r²SCAN predicts that FeNiAs4 [P21/c, no. 14] has a crystallographic density D_x of 7.23 g/cm^3, a formation energy ΔE_cp relative to the most competing phases of 18 meV per atom, an energy of cohesion of 3.67 eV atom⁻¹ and a DOS(E_F) of 0.16 per eV per atom. As measured, Fe0.5Ni0.5As2 (alloy, loellingite, Pnnm) has a density of 7.28 g/cm³.
r2SCANh gives BaTe2O6 [Cmcm, no. 63] a formation enthalpy of -1.7 eV atom⁻¹.
r2SCAN+DMFT at 600 K with no U on the anions, paramagnetic, at long wavelengths gives calcite-type CrBO3 a DMFT refractive index n in the long-wavelength limit of 2.03.
r²SCAN gives La2Ir2Ge [C2/c, no. 15] a computed electronic band gap of 0.0 eV.